DFT results

tetragonal intermetallic Ti₂Ni₂In (100) (space group P4₂/mnm), no spin
functional: r2SCAN meta-GGA
work function φ: 3.85 eV